orthorhombic CuSb4 [Ccce] by TPSS (remark: doubtful: it includes the strain energy of another functional's geometry) => E_f 0.14 eV per atom
monoclinic InGdO3 [C2/m] by SevenNet-l3i5 (machine-learned potential) => E_f -2.43 eV per atom
rhombohedral PbZnCdGeO6 [R3] by GGA-PBEsol => E_f -1.31 eV per atom
Nd2O2Te [P-3m1] by r2SCAN+D3(BJ) => E_f -3.16 eV per atom
VTaC2 [P-6] by PET-MAD-S 1.6 (machine-learned potential) => E_f -0.15 eV per atom
tetragonal FeNi2Co [I-4m2] by GGA-PBEsol => E_f -0.02 eV per atom
trigonal SnInNi [P3m1] by GGA-PBEsol => E_f -0.04 eV per atom
tetragonal V2Se5 [I4/mmm] by GGA-PBEsol => E_f -0.15 eV per atom
rhombohedral ordered Sc0.6In0.4N [R-3m] by vdW-DF-C09 (remark: doubtful: it includes the strain energy of another functional's geometry) => E_f -1.52 eV per atom
tetragonal Fe3Co3Mg2C2 [P-4m2] by LAK (remark: doubtful: it includes the strain energy of another functional's geometry) => E_f 0.21 eV per atom
CoTiNiAl [Pmmm] by r²SCAN (remark: doubtful: it includes the strain energy of another functional's geometry) => E_f -0.49 eV per atom
3C-SiC by PBE+D3(BJ) (remark: doubtful: it includes the strain energy of another functional's geometry) => E_f -0.30 eV per atom; vs expt.: formation enthalpy = -65.3 kJ/mol, or -0.338 eV/atom (cubic, beta, 298.15 K)